{"formula": "LaTiPt2Ga", "sg": "I-4m2", "xc": "DFT-PBEsol", "intrinsic resistivity at 300 K [μΩ-cm]": 63.5}
{"formula": "hexagonal close-packed Zr", "case": "+1.5% shear deformation between [11-20] and [0001]", "xc": "DFT-PBEsol", "intrinsic resistivity at 300 K [μΩ-cm]": 51.1, "expt.": "unstrained Zr (α, P63/mmc): resistivity = 41 μΩ cm (293 K)"}
{"formula": "AgGe", "sg": "Cmcm", "xc": "DFT-PBEsol", "intrinsic resistivity at 300 K [μΩ-cm]": 16.9}
{"formula": "orthorhombic WP₂", "xc": "DFT-r2SCAN", "intrinsic resistivity at 300 K [μΩ-cm]": 33.7}
{"formula": "CaCu₂GaAl", "sg": "I-4m2, #119", "xc": "DFT-r2SCAN", "intrinsic resistivity at 300 K [μΩ-cm]": 10.2}
{"formula": "CuRh₂Pt", "sg": "I4/mmm, #139", "xc": "DFT-r2SCAN", "intrinsic resistivity at 300 K [μΩ-cm]": 12.8}
{"formula": "TiMo7", "sg": "Cmmm", "xc": "DFT-PBEsol", "intrinsic resistivity at 300 K [μΩ-cm]": 5.6}
{"formula": "Nb₂Ru₆B", "sg": "Fm-3m, #225", "xc": "DFT-PBEsol", "intrinsic resistivity at 300 K [μΩ-cm]": 19.7}
{"formula": "TiMoInC", "sg": "P-6m2, #187", "xc": "DFT-PBEsol", "intrinsic resistivity at 300 K [μΩ-cm]": 37.8}
{"formula": "Ti₂MoC₂Si", "sg": "P-6m2, #187", "xc": "DFT-PBEsol", "intrinsic resistivity at 300 K [μΩ-cm]": 49.4}
{"formula": "Zr2Ga", "sg": "P63/mmc", "xc": "DFT-r2SCAN", "intrinsic resistivity at 300 K [μΩ-cm]": 61.1}
{"formula": "ordered Hf₀.₅Zr₁.₅NbN₃", "sg": "P-6m2, #187", "xc": "DFT-PBEsol", "intrinsic resistivity at 300 K [μΩ-cm]": 37.5}
{"formula": "NbAuAl", "sg": "P-6m2, #187", "xc": "DFT-PBEsol", "intrinsic resistivity at 300 K [μΩ-cm]": 50.0}
{"formula": "CaZnGe", "sg": "P6₃/mmc, #194", "case": "with the lattice vectors of CaZnSi", "xc": "DFT-PBEsol", "remark": "doubtful", "intrinsic resistivity at 300 K [μΩ-cm]": 78.6}
{"formula": "ScZrGa₄", "sg": "F-43m, #216", "xc": "DFT-PBEsol", "remark": "doubtful: two programs disagree under PBEsol", "intrinsic resistivity at 300 K [μΩ-cm]": 27.6}
{"formula": "AuSnSb", "sg": "Pmn2₁, #31", "xc": "DFT-r2SCAN", "intrinsic resistivity at 300 K [μΩ-cm]": 20.9}